Computed values

formula  symmetry  functional  DOS at EF with SOC [per eV per atom]
cubic Ag2Pt2O7  Fd-3m  r2SCAN  0.33
monoclinic Pt13In9  C2/m  r2SCAN  0.32